DFT results

Crystal & Functional & Remark & Result \\
\hline
BaAg5(0001)/CoCr2O4(111) junction & r2SCAN+rVV10 & - & shortest nearest-neighbor distance across the interface 2.43 Å; interface dipole (ID) -1.80 eV \\
HfH2(101)/ZnIn2Se4(001) junction & r2SCAN+rVV10 & this method failed a lab check: work of separation & separation work 1.26 J/m² \\
P-6m2 TaN(10-11) on R-3m RbPrSe2(0001) & r2SCAN+rVV10 & this method failed a lab check: work of separation & separation work 0.27 J/m² \\
P63/mmc InGaO3(11-20) on P63mc InN(11-20) & r2SCAN+rVV10 with HSE06 band edges & - & barrier height for holes going from InGaO3 to InN -1.38 eV; barrier height for electrons going from InN to InGaO3 1.23 eV \\
P4/mmm CoPt(100) on Pnma TiSi(001) & r2SCAN+rVV10 & - & separation work 4.15 J/m²; shortest nearest-neighbor distance across the interface 2.23 Å; ΔΦ (CoPt relative to TiSi) 0.82 eV \\
SrF2(110)/Pt(110) junction & r2SCAN+rVV10 & this method missed its lab check & bulk static dielectric constant of the film material along the film normal 6.49; optical permittivity ε_opt of the film material (bulk crystal, along the film normal) 2.18 \\
ScNi2(110) on an In2O3(110) substrate & r2SCAN+rVV10 with HSE06 band edges & this method failed a lab check: a barrier's change between two metals on one substrate & electron barrier height -0.36 eV; hole barrier height 2.96 eV \\
MnIr(112)/InTaO4(110) junction & r2SCAN+rVV10 & - & shortest nearest-neighbor distance across the interface 1.94 Å; interface dipole (ID) -0.06 eV \\
Fe3Al(111)/rhombohedral MoS2(0001) junction & r2SCAN+rVV10 & - & shortest nearest-neighbor distance across the interface 2.21 Å; interface dipole (ID) -1.02 eV \\
Mo on Al2O3 & r²SCAN & a learned potential made the glass; this method failed a lab check: effective work function on HfO₂ & effective work function 3.969 eV \\
InP(110)/InGaAs2(112) [zincblende (110)] heterojunction, coincidence cell 2 & HSE & not checked against measurements & barrier height for holes going from InP to InGaAs2 -0.45 eV; barrier height for electrons going from InGaAs2 to InP 0.35 eV \\
CaMg2As2(10-11)/Bi2O2Te(103) heterojunction & r2SCAN+rVV10 with HSE06 band edges & - & barrier height for holes going from CaMg2As2 to Bi2O2Te 0.17 eV \\